crystal, symmetry, case, method, remark, 900 K Seebeck coefficient when doped to 1e+18 carriers per cubic centimeter [μV/K], 900 K Seebeck coefficient when doped to 1e+19 carriers per cubic centimeter [μV/K], 900 K Seebeck coefficient when doped to 1e+20 carriers per cubic centimeter [μV/K], 900 K Seebeck coefficient when doped to 1e+21 carriers per cubic centimeter [μV/K]
orthorhombic Sr2MgAsP, No. 36, n-type conduction, r2SCAN + SOC, -, -585, -388, -211, -99
rhombohedral PdPt3Se8, No. 166, holes, r2SCAN + SOC, "The undoped crystal's own electrons and holes change the coefficient by 10 μV/K or more up to 10²⁰ per cm³ at 300 K, up to 10²⁰ at 600 K and up to 10²¹ at 900 K, and the second set's often at heavier doping and lower temperature too. Those values, of which some even have their sign reversed, hang on the overlap, and on giving electrons and holes the same relaxation time. r2SCAN can close a real gap. HSE06 gives these bands a gap of 0.06 eV", -35, -33, -8, 93